With r²SCAN, we obtain for Rh10SnGe5 (Pm, monoclinic) (-3% biaxial strain in the (001) plane) a longest distance from Sn to its first shell of neighbours of 3.130 Å and a strain normal to the (001) plane of 4.423 %.
Calculations on Cd2SnPbPAs3 (P1) (+3% biaxial strain in the (001) plane) with GGA-PBEsol yield a longest distance from Sn to its first shell of neighbours of 2.644 Å and a strain normal to the (001) plane of -3.690 %.
Calculations on Sn2SiGe5C2 (Cm, monoclinic) (+2% biaxial strain in the (001) plane) with r²SCAN yield a longest distance from Sn to its first shell of neighbours of 2.666 Å and a strain normal to the (001) plane of -1.273 %.
With r2SCAN+D3(BJ), we obtain for HfSn2Te6 (C2/m) (-0.5% uniaxial strain along [001]) a longest distance from Sn to its first shell of neighbours of 3.026 Å.
Calculations on SiSn (Cm, monoclinic) (-1.5% biaxial strain in the (001) plane) with r²SCAN yield a longest distance from Sn to its first shell of neighbours of 2.815 Å and a strain normal to the (001) plane of 0.946 %.
With r²SCAN, we obtain for AgCu4CoSn2 (Pmm2, orthorhombic) (+2% biaxial strain in the (010) plane) a longest distance from Sn to its first shell of neighbours of 3.117 Å and a strain normal to the (010) plane of -2.074 %.
With r²SCAN, we obtain for Cu4Ag2PdIn3Sn2 (Pm) (+1% uniaxial strain along [001]) a longest distance from Sn to its first shell of neighbours of 3.283 Å and a mean transverse strain of -0.392 %.
Calculations on C14H14I6Sn (Cc, monoclinic) (at 3 GPa) with r²SCAN yield a longest distance from Sn to its first shell of neighbours of 2.944 Å and a change in volume of -19.29 %.